First-principles data

| crystal | space group | system | method | result |
|---|---|---|---|---|
| BiSbS2F2 | Cmc21 | - | r2SCAN meta-GGA | magnetization M 0.00 Bohr magnetons per atom |
| NaBa4CuO4(CO3)2 | I-42m | - | r2SCAN meta-GGA | crystal density 5.20 g/cc; cohesive energy 5.45 eV/atom |
| TaV3Ru2B4 | Amm2 | - | r2SCAN meta-GGA | B0 273 GPa |
| KNdRh6B2 | Fm-3m | - | the learned potential PET-OMat, at its own relaxed structure and not DFT's | volume after relaxation with a machine learning potential 15.41 Å^3/atom; formation energy from a machine learning potential at its own optimized geometries -0.185 eV/atom; ML-potential decomposition energy (negative if stable, all structures relaxed with the same potential) 254 meV/atom |
| TlBiO2Br | P4/mmm | - | r2SCAN+rVV10 | magnetization M 0.00 Bohr magnetons per atom |
| Ti3B4C | R-3m | - | GGA-PBE | cell volume per atom 9.0 Å^3/atom |
| MgPtCuIn3 | C2 | - | GGA-PBE | formation energy from the elements -0.28 eV/atom |
| Ti2Be | P4/nmm | - | r2SCAN+rVV10 | formation energy from the elements 0.26 eV/atom |
| CuScW2O8 | P-1 | temperature: 1200 | PET-MAD corrected by r2SCAN | average coefficient of linear thermal expansion between 300 K and 1200 K from MD simulations using a DFT-corrected machine-learning potential 9.5 ppm/°C; max-to-min spread Δα of the lattice-parameter expansion coefficients between 300 and 1200 K in MD simulations using a DFT-corrected interatomic potential 15.2 ppm/°C; absolute value of the average linear CTE (300–1200 K) 9.5 ppm/°C |
| SrRu2Ge2 | I4/mmm | - | r2SCAN meta-GGA | crystal density 7.50 g/cc; cohesive energy 4.98 eV/atom; N(EF) 0.36 per eV per atom |
| Ta3Co2SiC | Fd-3m | - | r2SCAN meta-GGA | formation energy from the elements -0.57 eV/atom |
| hexagonal close-packed Zr | - | - | GGA-PBE | magnetization M 0.00 Bohr magnetons per atom |
| Al(OH)F2 | Cc | - | r2SCAN meta-GGA | crystal density 3.17 g/cc; energy relative to the most stable decomposition products 6 meV/atom; cohesive energy 5.04 eV/atom |
| Rb2HfF6 | P-3m1 | - | r2SCAN meta-GGA | crystal density 4.99 g/cc; energy relative to the most stable decomposition products -21 meV/atom; cohesive energy 5.16 eV/atom |
| EuCuP | P63/mmc | - | r2SCAN meta-GGA | formation energy from the elements -1.03 eV/atom |
| Rb2Ba4S5 | P-3m1 | - | HSE06 hybrid DFT | calculated minimum direct energy gap 3.50 eV |